Calculated properties

With rev-vdW-DF2, we obtain for *Zn(C₂H₅)F → *Zn(C₂H₅) + *F over Pt(111) a transition-state Zn–F bond length for the bond being broken of 3.68 Å, an absolute value of the transition-state imaginary frequency, frozen slab of 36 cm^-1, a net adsorbate charge at the transition state from Bader analysis of -0.06 e and a ZPE correction to the forward barrier of 0.01 eV.